Sc5Ga3O12 (R3) by DFT-PBE => compression modulus 173 GPa
Nb3MoCo8 (P-4m2) by MACE-MPA-0 (machine-learned potential) => compression modulus 227 GPa